Simulation summary

* O1 S7 Ti4 (P1): GGA-PBEsol lowest zone-center optical phonon frequency (negative if imaginary) -32.62 1/cm
* GeSi7 (Cm), -1.6% biaxial strain in the (001) plane: LC-ωPBE lowest zone-center optical phonon frequency (negative if imaginary) 105.1 1/cm